First-principles data

compound  symmetry  system  theory  remark  result
diamond-cubic Ge  Fd-3m  substitutional Se dopant, N↑ − N↓ equivalent to 1 μB at q = +1 and 0 μB at q = 0  DD-r2SCAN  such values missed their lab check  structural relaxation energy of the q = +1 state from the atomic positions of the q = 0 state 0.01 eV; Huang–Rhys factor in charge state +1, starting from the geometry of charge state 0 0.45; effective harmonic phonon energy of the q = +1 potential energy curve in the +1/0 configuration coordinate diagram 21 meV; structural relaxation energy of the q = 0 state from the atomic positions of the q = +1 state 0.01 eV; Huang–Rhys factor in charge state 0, starting from the geometry of charge state +1 0.43; effective harmonic phonon energy of the q = 0 potential energy curve in the +1/0 configuration coordinate diagram 21 meV
isolated Ag⁰–Re⁰ atom pair  -  zero of energy at infinitely separated atoms, lowest electronic state obtained  scalar-relativistic PBE0  not checked against measurements  interaction energy ΔE_int at 0.4 Å 7884.6 eV; interaction energy ΔE_int at 0.45 Å 5445.9 eV; interaction energy ΔE_int at 0.5 Å 3859.2 eV; interaction energy ΔE_int at 0.6 Å 2091.3 eV; interaction energy ΔE_int at 0.7 Å 1197.5 eV; interaction energy ΔE_int at 0.8 Å 698.1 eV
adsorbed Co(C2H4)Cl on Co(0001)  -  -  r2SCAN+rVV10//rev-vdW-DF2  the same calculation in rev-vdW-DF2 missed its lab check  formation energy ΔEf with respect to solid cobalt and gaseous CH4, HCl and H2 0.55 eV
hydroxylated monoclinic ZrO2(-111), with 4.5 bridging OH per nm²  -  HfCl4 adsorbed on a full inhibitor layer of butanal (bound by butanal + H* → C4H9O*; 3.0 per nm²), less one molecule per cell,, 1.33 nm² cell  HSE06-D3(BJ)//r2SCAN+rVV10  not checked against measurements; includes a rearrangement of the surface  non-dissociative adsorption energy (negative if bound) -3.34 eV
cleavage of bromine from surface-bound SiBrCl3, with SiCl3 and Br both staying adsorbed, on C54-TiSi2(111) terminated by silicon  -  -  RPBE//rev-vdW-DF2  not checked against measurements  reaction energy E_rxn, non-interacting separate adsorbates -0.43 eV
CuAl  C2/m  jump of one host Cu atom into a neighboring Cu vacancy, Cu(4i) → Cu(4i), d = 2.62 Å, jump vector (0.13, -0.5, -0.01) in units of a, b, c, β = 125°, nearest neighbor Al at 2.38 Å from the initial site and 2.49 Å from the final site  PBEsol + a wind-force scattering model  the same calculation in r2SCAN missed its lab check  wind effective charge–resistivity product K for current along the hop direction (negative if the atom is pushed with the electrons) -83 μΩ cm
isolated Ge⁰–Nb⁰ atom pair  -  spin-polarized (unrestricted), lowest state found  scalar-relativistic r2SCAN  -  expectation value of S² at a separation of 0.3 Å 0.76; expectation value of S² at a separation of 0.35 Å 0.77; expectation value of S² at a separation of 0.4 Å 0.76; expectation value of S² at a separation of 0.45 Å 0.75; expectation value of S² at a separation of 0.5 Å 0.75; expectation value of S² at a separation of 0.6 Å 0.76
amorphous indium zinc oxide with an atomic In:Zn ratio of 1:3  -  O atom (bonded to 2 In and 2 Zn; 3.14 Å from the defect) at an O vacancy holding one H (charge +1; as H on metal; the missing O was bonded to 2 In and 1 Zn; nearest metals Zn at 1.8 Å, In at 2.1 Å, Zn at 2.7 Å, In at 2.7 Å and Zn at 2.9 Å)  LAK on r2SCAN geometries  such values missed their lab check; a learned potential made the glass; includes a lasting rearrangement of the glass  ¹⁷O QCC (C_Q) 3.32 MHz
wurtzite GaN  P63mc  interstitial W, net spin 2 μB at charge +2 and 1 μB at charge +1, in a metastable form at charge +2  HISS  the carrier changes its orbital on the way; such barriers missed their lab check, and real ones can be far lower  Marcus activation energy for electron capture by the defect in charge state +2 0.02 eV
the aqueous equilibrium [Ru(H2O)6]²⁺ + CH2N5⁻ ⇌ [Ru(CH2N5)(H2O)5]⁺ + H2O  -  ligand, in any protonation state: 5-aminotetrazolate  LC-ωPBE-D3(BJ)/SMD//B3LYP-D4 with no outer waters  the same calculation in ωB97M-V/SMD missed its lab check; the method's mean absolute error on like measurements is 8.8 log units  lg K for complex formation at 25 °C 14.3
a (001) superlattice of perovskite SrTiO3 and BaTiO3  -  1 and 3 cation planes in turn, stress-free, space group Cm  r2SCAN+rVV10  not checked against measurements  largest oxygen shift from the ideal position 0.10 Å
NO adsorbed on the nitrogen-terminated (10-11) face of epsilon-phase TaN  -  -  rev-vdW-DF2  this method missed its lab check  Ead (negative = bound) -4.41 eV; ΔEf (vs. NH3(g), H2O(g), H2(g)) -0.19 eV